First-principles data

gas-phase dissociative ionization e⁻ + Ti(SiH3)(NMe2)3 → Ti(SiH3)(NMe2)2⁺ (rearranged) + NMe2 + 2 e⁻
functional: PBE0-D3(BJ)//ωB97X-D3(BJ)
remark: not checked against measurements; a ground state's spin is unsure
0 K thermochemical threshold energy: 9.56 eV